DFT results

At the r2SCAN+rVV10 level, BiSb3Se6 (P21/m, #11) shows a magnetic moment of 0.00 μB per atom. According to r2SCAN meta-GGA, half-Heusler LiCdSb(110) surface has an IP of 4.19 eV. At the r2SCAN meta-GGA level, Ba8Mn8O21 (Pm) shows a volume per atom of 14.0 Å^3/atom. At the r2SCAN meta-GGA level, Y6MoO12 (R-3, #148) shows a volume per atom of 13.5 Å^3/atom. At the r2SCAN meta-GGA level, the (301) surface of Ta4Fe4Si7 (I4/mmm) shows a work function φ of 4.62 eV. According to r2SCAN meta-GGA, Mg2NbN3 (C2/c, #15) has a volume per atom of 12.3 Å^3/atom. At the r2SCAN meta-GGA level, Zr2TlC (P63/mmc, #194) shows a magnetic moment of 0.00 μB per atom. According to r2SCAN meta-GGA, K2Ti(OH)6 (R-3, #148) has an E_form of -1.71 eV per atom. At the r2SCAN meta-GGA level, skutterudite Co2Sn3Se3(10-11) surface (spin polarisation off) shows a surface energy of 0.83 J/m². According to r2SCAN meta-GGA, Nb2FeAl3(10-10) surface (P63/mmc, #194) has a surface energy of 2.09 J/m². According to r2SCAN meta-GGA, MnCo3Ga2 (Cmmm, #65) has a mass density of 8.73 g/cm³, an energy above the lowest-energy combination of other phases of 14 meV atom⁻¹, an E_coh of 4.05 eV per atom and an electronic density of states at the Fermi level N(EF) of 0.44 per eV per atom. According to the RPA on formation and cohesion (on r2SCAN's orbitals), BiScO4 (Cmmm, #65) has a RPA cohesive energy of 4.85 eV per atom and a RPA formation energy of -2.14 eV per atom.